{"compound": "Cd2Ge2AsP3", "space_group": "C2", "system": "(100) surface", "method": "r2SCAN meta-GGA", "surface energy [J/m2]": 0.76}
{"compound": "Sn8Zn7MgAs16", "space_group": "I-4", "system": "(105) slab", "method": "r2SCAN meta-GGA", "surface energy [J/m2]": 0.76}
{"compound": "ZrCu2Si2", "space_group": "I4/mmm", "method": "r2SCAN meta-GGA", "remark": "−0.56 eV on another face", "adsorption energy of H less that of CH3 by r2SCAN [eV]": -0.96}
{"compound": "W2HfO8", "space_group": "C2/c", "system": "(20-1) slab", "method": "r2SCAN meta-GGA", "remark": "perhaps lowered by a distortion", "surface energy [J/m2]": 0.81}
{"compound": "InIrMg", "space_group": "Pmmm", "method": "r2SCAN meta-GGA", "shear modulus [GPa]": 56, "Young's modulus [GPa]": 143}
{"compound": "Ba7Sr8TaO4(O2)14", "space_group": "P1", "method": "r2SCAN meta-GGA", "shear modulus [GPa]": 31, "Young's modulus [GPa]": 81}
{"compound": "MnGe", "space_group": "P213", "method": "r2SCAN meta-GGA", "volume [Å³/atom]": 14.3}
{"compound": "BiYCaSe4", "space_group": "P2/m", "method": "r²SCAN, at 300 K with vibrations", "volume at 300 K with vibrations by r2SCAN [Å³ per atom]": 29.22}